DFT results

reaction Al(CH3CH(CH2)CH3)(hfac)* → Al(CH3CH(CH2)CH3)* + hfac* on Al/Cu-terminated η2-CuAl(001) (axes b < c < a), hfac: hexafluoroacetylacetonate | r²SCAN+rVV10//rev-vdW-DF2 (remark: this method puts whole depositions too far uphill) | ΔE_r (each adsorbed species calculated separately): 1.61 eV
the reaction MoOI4* → MoOI3* + I* on Si-terminated Mo5Si3(110) | RPBE//rev-vdW-DF2 (remark: this method puts whole depositions too far uphill) | ΔE_r (each adsorbed species calculated separately): -1.24 eV
detachment of the cod ligand from adsorbed Ir(cod), leaving adsorbed Ir and adsorbed cod, on Ir(100), cod: 1,5-cyclooctadiene | rev-vdW-DF2 (remark: this method puts whole depositions too far uphill) | ΔE_r (each adsorbed species calculated separately): 0.47 eV
loss of one H atom from adsorbed BH2F to the Rh(100) surface, leaving BHF* and H* | r²SCAN+rVV10//rev-vdW-DF2 (remark: not checked against measurements) | ΔE_r (each adsorbed species calculated separately): -1.68 eV
clean (001) surface of GaAs in the β2(2×4) structure, reaction 2 Sb (top layer) → Sb2(g) + a dimer vacancy (desorption of a group V dimer) at the two atoms of one dimer (bare Sb and bare Sb), the dimer is a top one, 2.55 nm² cell | r²SCAN+rVV10 (remark: not checked against measurements) | net reaction energy to the desorbed, separated products: 3.87 eV
reaction SiH4* + F* → SiH3* + HF* on Si-terminated PtSi(011) (axes b < a < c) precovered with 5.1 F per nm², 1.58 nm² cell | rev-vdW-DF2 (remark: not checked against measurements; it may split as it lands; the surface itself rearranges) | ΔE_r (each adsorbed species calculated separately): 0.44 eV
bare InP(110), reaction Si2Cl6 → SiCl3* + SiCl3* (dissociative adsorption; SiCl3 = trichlorosilyl), 1.47 nm² cell | HSE06-D3(BJ)//r²SCAN+rVV10 (remark: not checked against measurements) | reaction energy ΔE, separated reactants → product: -2.11 eV
reaction Ni(dmap)2* → Ni(dmap)* + dmap* on Ni/Si-terminated NiSi(111) precovered with 13.0 Si per nm², 1.54 nm² cell, dmap: 1-dimethylamino-2-propoxide | r²SCAN+rVV10//rev-vdW-DF2 (remark: this method puts whole depositions too far uphill; the surface itself rearranges; the search may have missed a lower arrangement of the layer) | ΔE_r (each adsorbed species calculated separately): -3.75 eV